[vdW-DF] BaPbZr2O6 [Pmm2, No. 25], biaxially strained by +3% in the (001) plane, cell otherwise fixed (remark: doubtful): hole mass (harmonic mean over directions) = 1.732 m_e
[GGA-PBEsol] Ta3SbO10 [Pm], -0.8% uniaxial strain along [100] (remark: doubtful): hole mass (harmonic mean over directions) = 4.249 m_e
[revPBE] YScGaN3 [P3m1, No. 156], +2% uniaxial deformation along [11-20], cell otherwise fixed: hole mass (harmonic mean over directions) = 0.614 m_e
[GGA-PBE] K5AuPSb [P63mc, No. 186]: hole mass (harmonic mean over directions) = 2.128 m_e
[LDA] HfSiC2 [P63mc, No. 186]: hole mass (harmonic mean over directions) = 1.044 m_e
[r²SCAN] Zn5Se3Te2 [Imm2]: hole mass (harmonic mean over directions) = 0.399 m_e
[revPBE] fluorite-type barium fluoride (remark: doubtful): hole mass (harmonic mean over directions) = 4.369 m_e
[GGA-PBE] ordered In0.8Al0.2P [Imm2, No. 44], at p = 4 GPa: hole mass (harmonic mean over directions) = 0.207 m_e
[r2SCAN+D3(BJ)] γ-GaSe [R3m]: hole mass (harmonic mean over directions) = 0.314 m_e [experiment: GaSe (phase not stated): hole mass = 0.5 m_e (density-of-states, approximate value, p-type, Hall constant)]
[GGA-PBEsol] Y2InGaN4 [R3m]: hole mass (harmonic mean over directions) = 0.634 m_e
[GFN1-xTB (tight binding)] ordered W0.5Mo0.5Se2 [P-3m1, No. 164] (remark: doubtful: it relaxed to a cell whose proportions differ from the given one's by over 8%): hole mass (harmonic mean over directions) = 0.781 m_e
[RPBE+D3] InAuS3 [C2/c, No. 15], biaxial ε∥ = +2.4%, (100) plane: hole mass (harmonic mean over directions) = 1.452 m_e
[r²SCAN] NaH2N [P42/ncm] (remark: doubtful): hole mass (harmonic mean over directions) = 2.710 m_e
[PBE+D3(BJ)] ordered In0.5Ga0.25Al0.25As0.5P0.5 [Pmm2, No. 25], [100], [010] shear strain component = +1.5%: hole mass (harmonic mean over directions) = 0.183 m_e
[GGA-PBEsol] ordered Zr0.25Ti0.75O2 [C222, No. 21], [100], [010] shear strain component = +1.2% (remark: doubtful: the cells may differ in a second way, such as a distortion that only some of them made, so their differences needn't come from the stated change): hole mass (harmonic mean over directions) = 2.579 m_e
[revPBE+D3(BJ)] ordered CdSe0.8Te0.2 [I-4m2, No. 119]: hole mass (harmonic mean over directions) = 0.174 m_e, shear modulus (Hill average) = 11.83 GPa, Young's modulus (Hill average) = 32.80 GPa, elastic constant C11 = 69.76 GPa, elastic constant C12 = 32.56 GPa
[GGA-PBEsol] lithium nitride hydride [I41/a, No. 88], biaxial ε∥ = +2%, (100) plane: hole mass (harmonic mean over directions) = 2.316 m_e, energy relative to the unstrained cell = 1.657 meV/atom, mean in-plane stress, positive in tension = 1.736 GPa
[GGA-PBE] RbBaI3 [Pnma] (remark: doubtful): hole mass (harmonic mean over directions) = 0.995 m_e
[GGA-PBE] NaLaTi2O6 [Pmm2] (remark: doubtful): hole mass (harmonic mean over directions) = 1.416 m_e
[RPBE] ordered Sn0.75Si0.25C [P-43m, No. 215], biaxially strained by +1% in the (001) plane, cell otherwise fixed: hole mass (harmonic mean over directions) = 0.503 m_e, energy relative to the unstrained cell = 3.059 meV/atom, mean in-plane stress, positive in tension = 3.119 GPa
[r²SCAN] zirconium germanate [P21/c, No. 14]: hole mass (harmonic mean over directions) = 1.941 m_e
[r²SCAN] CsCu2Br3 [Cmcm, No. 63], uniaxial strain ε = +0.5% along [010]: hole mass (harmonic mean over directions) = 2.079 m_e, energy relative to the unstrained cell = -0.005 meV/atom, uniaxial stress, positive in tension = 0.055 GPa
[LDA] Mg2PtO4 [Imma, No. 74], uniaxial strain ε = -0.75% along [001]: hole mass (harmonic mean over directions) = 1.534 m_e, energy relative to the unstrained cell = 0.223 meV/atom, uniaxial stress, positive in tension = -0.734 GPa
[rSCAN] ordered Sn0.75Ge0.25O2 [P2, No. 3] (remark: doubtful): hole mass (harmonic mean over directions) = 2.377 m_e
[GFN1-xTB (tight binding)] tungsten triselenide [P4/ncc, No. 130], biaxial ε∥ = -1%, (001) plane (remark: doubtful: it relaxed to a cell whose proportions differ from the given one's by over 8%): hole mass (harmonic mean over directions) = 1.110 m_e, energy relative to the unstrained cell = 1.750 meV/atom, mean in-plane stress, positive in tension = -1.062 GPa
[RPBE+D3] defect chalcopyrite CdAl2Te4 [I-4], +3% biaxial strain in the (001) plane: hole mass (harmonic mean over directions) = 0.318 m_e
[GLLB-SC] Ag2LiCl2Br [P3m1] (remark: doubtful): hole mass (harmonic mean over directions) = 0.787 m_e
[GGA-PBE] ordered Ti0.5Zr0.5O2 [P4/nbm, No. 125] (remark: doubtful): hole mass (harmonic mean over directions) = 2.901 m_e
[PW91] Cu3TeS3Cl [R3m, No. 160], biaxially strained by +1% in the (11-20) plane, cell otherwise fixed (remark: doubtful): hole mass (harmonic mean over directions) = 0.971 m_e
[RPBE] YSc2In2N5 [R3m, No. 160]: hole mass (harmonic mean over directions) = 0.429 m_e
[GLLB-SC] GaAlP2 [Pmc21], +3.38% shear strain between [010] and [001]: hole mass (harmonic mean over directions) = 0.384 m_e
[GGA-PBEsol] YGaAlN3 [I4mm, No. 107] (remark: doubtful): hole mass (harmonic mean over directions) = 0.276 m_e